DFT results

reaction Ru(acac)(CO)2* → Ru(acac)(CO)* + CO* on Ru(0001), acac: acetylacetonate; RPBE//rev-vdW-DF2 (remark: this method puts whole depositions too far uphill); reaction energy with each species adsorbed separately -0.89 eV